DFT results

Boltzmann equation in r²SCAN+U run on NiCu₂O₃ [Pmmn] finished: share of the lattice thermal conductivity that is tunnelling between modes at 300 K by the Boltzmann equation in r2SCAN+U = 1.76 %, mean width of the phonons, as a share of their frequency, at 300 K by the Boltzmann equation in r2SCAN+U = 1.50 %
r²SCAN run on HgCu₂SiSe₂S₂ [C2] finished: formation energy = -0.42 eV/atom
r²SCAN run on GaRhSc₂ [Fm3̄m] finished: formation energy = -0.82 eV/atom
Boltzmann equation in r²SCAN run on Ho2Ge2O7 [Fd-3m] finished: share of the lattice thermal conductivity that is tunnelling between modes at 300 K by the Boltzmann equation in r2SCAN = 10.00 %, ratio of the best direction's lattice thermal conductivity to the worst's at 300 K by the Boltzmann equation in r2SCAN = 1.00, lattice thermal conductivity in r2SCAN at 300 K in the worst direction = 5.75 W/(m K), mean width of the phonons, as a share of their frequency, at 300 K by the Boltzmann equation in r2SCAN = 2.40 %, mean lattice thermal conductivity at 300 K by the Boltzmann equation in r2SCAN = 5.75 W/(m K)
HSE06 run on Al₃TmC₃ [P6₃/mmc] (remark: without LO-TO splitting) finished: highest zone-center phonon = 859 cm-1
r²SCAN+rVV10 run on SnGaCa(101̄6) surface [P6₃/mmc] finished: surface energy = 0.90 J/m2
r²SCAN, with independent particles run on Sc3MgNi4 [R-3m] finished: film's extinction coefficient k at 193 nm = 1.80, film's refractive index n at 193 nm = 1.03, thickness for an optical density of 3 at 193 nm = 63 nm
r²SCAN run on RhZn7 [Fm-3m] finished: magnetic moment = 0.00 μB/atom
AMSET without the carriers' screening of phonons (r²SCAN's bands fitted to HSE06's, with spin-orbit coupling) run on HgAgTeCl [Pbam] finished: mobility of holes at 600 K by AMSET = 8 cm²/(V s), Seebeck coefficient with 10¹⁹ holes per cm³ at 600 K by AMSET = 349 μV/K, mobility of holes at 600 K by AMSET along the second-best axis = 5 cm²/(V s), rate at which polar phonons scatter holes in the pure crystal at 600 K = 342.4 per ps, share of polar phonons in the pure crystal's scattering of holes at 600 K = 89 %, conductivity with 10¹⁹ holes per cm³ at 600 K by AMSET = 12 S/cm
r²SCAN run on LiLa2Ni4Ge3 [P4mm] (remark: the magnetic order is undecided) finished: largest atomic moment = 0.47 μB, magnetisation = 0.05 T, size of the spin polarisation at Fermi level = 16 %, lead of parallel spins over the best other order = -1 meV per magnetic atom
PBEsol run on La4CoSn [C2/m] finished: bulk modulus = 43 GPa
r²SCAN+rVV10 run on TaAgRb₂S₄ [Fddd] finished: bulk modulus = 20 GPa
r²SCAN run on Sc4ZnAl3 [R-3m], (0001) surface finished: surface energy = 1.55 J/m2
r²SCAN+rVV10 run on W₅Ta₁₁ [Pm] finished: density = 17.64 g/cm³, energy above competing phases = 31 meV/atom, cohesive energy = 8.40 eV/atom, states at Fermi level = 0.95 per eV per atom
r²SCAN, with independent particles run on Cu₄Sr₃ [Cmcm] finished: film's extinction coefficient k at 193 nm = 1.06, film's refractive index n at 193 nm = 0.82
r²SCAN run on BaMg5O6 [C2/m] finished: density = 4.28 g/cm³, energy above competing phases = 285 meV/atom, cohesive energy = 4.95 eV/atom